r²SCAN+rVV10 predicts that β-phase Si$_{3}$N$_{4}$(10-10) with 4.5 NH$_{2}$ and 4.5 NH per nm² and 6.0 HCl per nm² adsorbed on it (1.32 nm² surface cell) (remark: from a provisional projection) has an average H–N ICOHP of added H bonded to 1 N of -8.42 eV and an average covalent bond order ICOBI between H and N for newly added H bonded to 1 N of 0.79.